Calculated properties

Calculations on Zr2PbBaO6 (I4mm) (constrained to the BaPbTi2O6 lattice) with DFT-PBEsol yield an average electron effective mass of 0.36 m_e.

Calculations on Mg4S3Te (Pm) ([010] axis strained by +2.25%, remaining dimensions unchanged) with SCAN yield an average electron effective mass of 0.26 m_e.

With DFT-PBEsol, we obtain for SnK2GeBr6 (Pm) (remark: doubtful) an average electron effective mass of 0.36 m_e.

Calculations on calomel (mercurous chloride) ((100)-plane biaxial strain: +2%) with r2SCAN+D3(BJ) yield an average electron effective mass of 0.76 m_e.

Calculations on ZnPbS2 (P6_3mc) (constrained to the PbZnSe2 lattice) with DFT-PBE yield an average electron effective mass of 0.38 m_e.

Calculations on Al4PAs3 (Pmm2) (-2.4% biaxial strain in the (001) plane) with DFT-r2SCAN yield an average electron effective mass of 0.31 m_e.

With DFT (LDA), we obtain for BiNbLi2O6 (R3) (ε_[0001] = -1%, uniaxial) an average electron effective mass of 0.61 m_e.

Calculations on HfTiO4 (Pmmn) with DFT-PBE yield an average electron effective mass of 0.98 m_e.

With DFT-r2SCAN, we obtain for Al5InP2As4 (Pmm2) (+2.4% biaxial (010) strain at constant perpendicular cell length) an average electron effective mass of 0.32 m_e.

Calculations on lithium hexafluoromanganate(IV) (P4_2/mnm) ((001)-plane biaxial strain: -1.6%) with RPBE (remark: doubtful) yield an average electron effective mass of 7.60 m_e.

Calculations on ZnSn2O3 (Cmm2) (at a pressure of 3 GPa) with PBE+D3(BJ) (remark: doubtful: the gap is so narrow that the bands may be inverted) yield an average electron effective mass of 0.41 m_e.

Calculations on rutile SnO2 (P42/mnm) with DFT (LDA) yield an average electron effective mass of 0.18 m_e. When it is measured, the electron mass is 0.3 m_e (density-of-states).